First-principles data

We ran GGA-PBEsol on Nb4CoIr3 in I4/mmm and found that its density of states within about 0.4 eV of the Fermi level is 0.910 states/eV per atom, its shear modulus (Hill average) is 102.7 GPa, its Young's modulus (Hill average) is 273.0 GPa, its highest zone-centre vibration of the computed cell is 257.4 cm⁻¹, its energy of mixing from NbIr and NbCo in the P4/mmm structure is 14.10 meV/atom and its Poisson's ratio (Hill average) is 0.329.
We ran rVV10 on hexagonal Sb2Te in P-3m1 and found that its lowest optical phonon at the zone centre (negative if imaginary) is 25.68 cm⁻¹.
When Ga2AlB2P5 in R3m (lattice parameters set to Ga2AlB2As5 values) is calculated with GGA-PBEsol, the theoretical smallest direct gap is 0.645 eV.
We ran r²SCAN+SOC on ZrNi4Ag in F-43m ((001) biaxial strain, ε = +1.2%) and found that its density of states within about 0.2 eV of the Fermi level is 0.633 states/eV per atom, its energy relative to the unstrained cell is 3.486 meV/atom and its mean in-plane stress, positive in tension is 3.477 GPa.